First-principles data

r²SCAN gives Mg migration by the interstitial mechanism in TiSi2 (Cmcm) (axes a < c < b) a magnetic moment of Mg (in the lowest state) of 0 μB, a relaxation volume (in the lowest state) of 25.5 Å³, a shortest Mg-Si distance (in the lowest state) of 2.42 Å and a shortest Mg-Ti distance (in the lowest state) of 2.59 Å.